In3GaTe4 (I-42m) was studied in r2SCAN+rVV10 (remark: has imaginary modes), where its softest phonon mode frequency (negative if unstable) equals -39 cm-1. Sr2SiS4 (P21/m) was studied in r2SCAN (remark: has imaginary modes), where its softest phonon mode frequency (negative if unstable) equals -31 cm-1, its upper limit of the phonon spectrum equals 573 cm-1 and its frequency of the highest longitudinal optical (LO) mode at the Γ point equals 573 cm-1. Within r2SCAN, Ba3HfNb4O15 (P4bm) (remark: has imaginary modes) is found to have a softest phonon mode frequency (negative if unstable) of -35 cm-1 and an upper limit of the phonon spectrum of 895 cm-1. Within r2SCAN, Ba4AgBi3O12 (Im-3m) (remark: has imaginary modes) is found to have a softest phonon mode frequency (negative if unstable) of -104 cm-1. Bi(AsF6)F2 (P21/m) was studied in r2SCAN+rVV10 (remark: has imaginary modes), where its softest phonon mode frequency (negative if unstable) equals -55 cm-1, its upper limit of the phonon spectrum equals 774 cm-1 and its frequency of the highest longitudinal optical (LO) mode at the Γ point equals 774 cm-1. Within r2SCAN, Mn3FeS4 (P-43m) (remark: has imaginary modes) is found to have a softest phonon mode frequency (negative if unstable) of -106 cm-1, an upper limit of the phonon spectrum of 349 cm-1 and a frequency of the highest longitudinal optical (LO) mode at the Γ point of 349 cm-1. Within r2SCAN, Ba3HfTi2O9 (P-3m1) (remark: has imaginary modes) is found to have a softest phonon mode frequency (negative if unstable) of -111 cm-1 and an upper limit of the phonon spectrum of 783 cm-1. Within r2SCAN, BaTiO3 (P63/mmc) (remark: has imaginary modes) is found to have a softest phonon mode frequency (negative if unstable) of -133 cm-1 and an upper limit of the phonon spectrum of 771 cm-1. Within r2SCAN, Ca3La2Ir3O14 (C2/m) (remark: has imaginary modes) is found to have a softest phonon mode frequency (negative if unstable) of -66 cm-1. Within r2SCAN+rVV10, Bi3AsTe3S3 (R3m) (remark: has imaginary modes) is found to have a softest phonon mode frequency (negative if unstable) of -65 cm-1. Within r2SCAN+U, MnHfTaO6 (P42nm) (remark: has imaginary modes) is found to have a softest phonon mode frequency (negative if unstable) of -162 cm-1 and an upper limit of the phonon spectrum of 812 cm-1. MoF3 (molybdenum trifluoride) (Pm-3m) was studied in r2SCAN+U (remark: has imaginary modes), where its softest phonon mode frequency (negative if unstable) equals -58 cm-1, its upper limit of the phonon spectrum equals 671 cm-1 and its frequency of the highest longitudinal optical (LO) mode at the Γ point equals 656 cm-1. Within r2SCAN+U, BaMnRuO6 (P312) (remark: has imaginary modes) is found to have a softest phonon mode frequency (negative if unstable) of -43 cm-1. Within r2SCAN, gamma-Ni31Si12 (remark: has imaginary modes) is found to have a softest phonon mode frequency (negative if unstable) of -15 cm-1 and an upper limit of the phonon spectrum of 422 cm-1. Within r2SCAN+U, Ba2VSi2O8 (P4bm) (remark: has imaginary modes) is found to have a softest phonon mode frequency (negative if unstable) of -27 cm-1, an upper limit of the phonon spectrum of 1092 cm-1 and a frequency of the highest longitudinal optical (LO) mode at the Γ point of 1089 cm-1. Ca2PO3N (Pnma) was studied in r2SCAN (remark: has imaginary modes), where its softest phonon mode frequency (negative if unstable) equals -31 cm-1, its upper limit of the phonon spectrum equals 1166 cm-1 and its frequency of the highest longitudinal optical (LO) mode at the Γ point equals 1166 cm-1.